First-principles data

compound	symmetry	method	compression modulus [GPa]
rhombohedral BiO$_{6}$Pb$_{2}$Ta	R$\bar{3}$, #148	SevenNet-0 (machine-learned potential)	111